According to rev-vdW-DF2, Al(hfac)(CH3)2 adsorbed on Rh(100) (hfac: hexafluoroacetylacetonate) has a d_min(Al–Rh), adsorbate Al to surface Rh of 2.50 Å, a d_min(C–Rh), adsorbate C to surface Rh of 2.14 Å, a d_min(O–Rh), adsorbate O to surface Rh of 2.13 Å, an aluminum–carbon bond length in the adsorbate of 2.28 Å, an aluminum–hydrogen bond length in the adsorbate of 2.02 Å and an aluminum–oxygen bond length in the adsorbate of 1.93 Å.